Within PBEsol, a sheet of FeBiSbTe4 is found to have a work function of 4.39 eV.

A sheet of SnTaSe4 was studied in PBEsol, where its work function equals 5.39 eV.

Within PBEsol, a sheet of TaWS2Se2 (+0.8% uniaxial strain in its plane, at right angles to a shortest lattice vector) (remark: doubtful) is found to have a work function of 5.61 eV.

Within LDA, a two-dimensional structure of Nb2MoWS8 is found to have a work function of 6.25 eV.

A two-dimensional structure of TiSTe (uniaxially strained by +1% along a shortest lattice vector) was studied in PBE (remark: doubtful), where its work function equals 5.01 eV.

A two-dimensional structure of SbI2 was studied in PBE, where its work function equals 4.92 eV.

A two-dimensional structure of manganese phosphorus triselenide was studied in LDA, where its work function equals 4.70 eV.

Within PBE, a two-dimensional structure of Nb3WS4Se4 (remark: doubtful) is found to have a work function of 5.50 eV.

Within MS2, a two-dimensional structure of PbSnGeSe4 (remark: doubtful) is found to have a work function of 5.73 eV.

A two-dimensional structure of TaNb2Se6 was studied in PBEsol, where its work function equals 5.01 eV.

A two-dimensional structure of WZrS3Se (using the WMoS3Se cell parameters) was studied in PBEsol (remark: doubtful), where its work function equals 5.57 eV.

A two-dimensional structure of W2NbS3Se3 was studied in PBE (remark: doubtful), where its work function equals 5.60 eV.

Within MS2, a two-dimensional structure of nickel oxide is found to have a work function of 4.77 eV.

Within LDA, a two-dimensional structure of VSn2PtS8 is found to have a work function of 6.06 eV.

Within r2SCAN, a sheet of Hf3TiSe4Te4 (remark: doubtful) is found to have a work function of 4.93 eV.

A two-dimensional structure of SnSTe (using the MoSTe cell parameters) was studied in PBE (remark: doubtful), where its work function equals 6.05 eV.